{"compound": "ZrS2I2", "space_group": "C2/m, monoclinic", "method": "r²SCAN+D3(BJ)", "formation energy [eV per atom]": -1.3}
{"compound": "Y2RuF2", "space_group": "I4/mmm", "method": "DFT-PBEsol", "formation energy [eV per atom]": -2.3}
{"compound": "AgTl2CrCl6", "space_group": "C2/m", "method": "PET-OMat-S (machine-learned potential)", "formation energy [eV per atom]": -1.1}
{"compound": "Mg2ScSn3", "space_group": "Cmmm, orthorhombic", "method": "DFT (LDA)", "formation energy [eV per atom]": -0.4}
{"compound": "tetragonal yttrium niobate", "space_group": "I4_1/a, tetragonal", "method": "rSCAN", "remark": "doubtful: it includes the strain energy of another functional's geometry", "formation energy [eV per atom]": -3.4}
{"compound": "Sc3InAl4N8", "space_group": "Pm", "method": "DFT (r2SCAN)", "formation energy [eV per atom]": -1.5}
{"compound": "MgNiGa", "space_group": "P-62m", "method": "DFT-PBEsol", "formation energy [eV per atom]": -0.3}
{"compound": "Mg2Hg4Se5S", "space_group": "P1, triclinic", "method": "PET-MAD-S 1.6 (machine-learned potential)", "formation energy [eV per atom]": -0.7}
{"compound": "Ba4Mg3Cd", "space_group": "Im-3m, cubic", "method": "hybrid DFT (HSE06)", "formation energy [eV per atom]": -0.1}
{"compound": "Cr5MoGe2", "space_group": "P-4m2, tetragonal", "method": "OFR2", "remark": "doubtful: it includes the strain energy of another functional's geometry", "formation energy [eV per atom]": -0.1}
{"compound": "Cd2Ge2PSb3", "space_group": "C2, monoclinic", "method": "PET-OMAD-S (machine-learned potential)", "formation energy [eV per atom]": 0.0}
{"compound": "Al4Ga2AsP5", "space_group": "P1, triclinic", "method": "PET-MAD-S 1.6+D3(BJ) (machine-learned potential)", "formation energy [eV per atom]": -0.6}
{"compound": "Ba2SrCaSe2S2", "space_group": "P2/m, monoclinic", "method": "DFT (r2SCAN)", "formation energy [eV per atom]": -2.4}
{"compound": "Ti3FeAl3Si2", "space_group": "P-62m, hexagonal", "method": "MACE-MPA-0 (machine-learned potential)", "formation energy [eV per atom]": -0.6}
{"compound": "C4N2H12Cl", "space_group": "P2_1/c, monoclinic", "method": "DFT (LDA)", "remark": "doubtful: it includes the strain energy of another functional's geometry", "formation energy [eV per atom]": -0.4}
{"compound": "ZrTi2Pd3GeSi2", "space_group": "Cm, monoclinic", "method": "DFT (r2SCAN)", "formation energy [eV per atom]": -0.7}
{"compound": "K4BiSb3S4Se4", "space_group": "Cm, monoclinic", "method": "PET-MAD-S 1.6 (machine-learned potential)", "formation energy [eV per atom]": -0.8}
{"compound": "zirconium tungstate", "space_group": "P-3m1, trigonal", "method": "HSE06+D3(BJ)", "remark": "doubtful: it includes the strain energy of another functional's geometry", "formation energy [eV per atom]": -2.4}
{"compound": "Sr3Cu2In4", "space_group": "C2/m, monoclinic", "method": "vdW-DF3-opt2", "remark": "doubtful: it includes the strain energy of another functional's geometry", "formation energy [eV per atom]": -0.3}
{"compound": "Y2RuIn3", "space_group": "P63/mmc", "method": "hybrid DFT (HSE06)", "remark": "doubtful: it includes the strain energy of another functional's geometry", "formation energy [eV per atom]": -0.5}
{"compound": "barium hexafluorosilicate", "space_group": "Fm-3m, cubic", "method": "r²SCAN+D4+SOC", "formation energy [eV per atom]": -3.8, "measured": "BaSiF6 (R-3m): formation enthalpy = -2894 kJ/mol (298 K)"}
{"compound": "PH4I", "space_group": "P4/nmm, tetragonal", "method": "r²SCAN+D3(BJ)", "formation energy [eV per atom]": -0.2, "measured": "formation enthalpy = -16.7 kcal/mol (298 K)"}
{"compound": "InGa2Te3", "space_group": "Cm, monoclinic", "system": "sheet, 1 layer thick", "method": "PET-OMat-S+D3(BJ) (machine-learned potential)", "formation energy [eV per atom]": -0.2}
{"compound": "W6P5N", "space_group": "P-62m", "method": "mBEEF", "formation energy [eV per atom]": -0.1}
{"compound": "HfZr3S6Se2", "space_group": "P2/m", "method": "GAM", "remark": "doubtful: it includes the strain energy of another functional's geometry", "formation energy [eV per atom]": -1.1}
{"compound": "Ta2NbWC2", "space_group": "P3m1, trigonal", "method": "r²SCAN+SOC", "remark": "doubtful: it includes the strain energy of another functional's geometry", "formation energy [eV per atom]": -0.5}
{"compound": "Mg2HgZnSe3S", "space_group": "Cm", "method": "hybrid DFT (HSE06)", "formation energy [eV per atom]": -1.0}
{"compound": "CoPtSi", "space_group": "F-43m, cubic", "method": "MACE-MPA-0 (machine-learned potential)", "formation energy [eV per atom]": -0.5}
{"compound": "LaAlNb2O8", "space_group": "P2, monoclinic", "method": "DFT (r2SCAN)", "formation energy [eV per atom]": -3.2}
{"compound": "Be3ZnTe2S2", "space_group": "Cmm2, orthorhombic", "method": "WC", "formation energy [eV per atom]": -0.6}
{"compound": "Sc3CuZn2CdSi2", "space_group": "Amm2", "method": "DFT (r2SCAN)", "formation energy [eV per atom]": -0.6}
{"compound": "Mg4La2PdPt", "space_group": "Amm2, orthorhombic", "method": "LAK", "remark": "doubtful: it includes the strain energy of another functional's geometry", "formation energy [eV per atom]": -0.7}